## OH-terminated amorphous InGaZnO<sub>4</sub> (6.9 OH nm⁻²), surface Ga atom (bonded to 3 O, and to O of the adsorbate; 1.1 Å below the adsorbate-free surface's top heavy atom) beside the adsorbed product of the step O-AlMe(OiPr)* + H2O → O-Al(OH)(OiPr)* + CH4 (earlier: AlMe2(OiPr) monomer binds at O-H and loses Me as CH4), 0.86 nm⁻² coverage
PBEsol ΔSCF on r2SCAN+rVV10 geometries results
remark: its lab check passed, but had no case like this; one small patch, and a learned potential made the glass; the surface is metastable, as it has a lower form; the product may have lower forms
core-level Ga 2p3/2 binding-energy shift (relative to the substrate's own line): 0.80 eV

## Cl/GaN(0001) at θ = 0.75 Cl per surface Ga, surface Ga atom (bonded to 3 N and Cl; 2.1 Å below the surface's top heavy atom; one of 12 alike)
r2SCAN ΔSCF on r2SCAN+rVV10 geometries results
remark: its lab check passed, but had no case like this; the slab has an unscreened polarization field; the slab's own field lowers the top's lines by roughly 0.2 eV against the substrate's
core-level Ga 2p3/2 binding-energy shift (relative to the substrate's own line): 0.41 eV
initial-state part of the Ga 2p3/2 shift (relative to the substrate's own line): 0.24 eV

## bare (110) face of GaAs, surface Ga atom (bonded to 3 As, and to Cl and Hf of the adsorbate; 0.6 Å below the adsorbate-free surface's top heavy atom) beside intact adsorbed HfCl4, 0.74 nm⁻² coverage
PBEsol ΔSCF on r2SCAN+rVV10 geometries results
remark: its lab check passed, but had no case like this
core-level Ga 2p3/2 binding-energy shift (relative to the substrate's own line): 0.24 eV